DFT results

1. Mg$_3$Ge$_2$ (space group P4$_3$2$_1$2), point defect Ga$_\text{Ge}$, 1 in 16: DFT-PBEsol DOS near E$_F$ (about ±0.4 eV) 0.305 states/eV per atom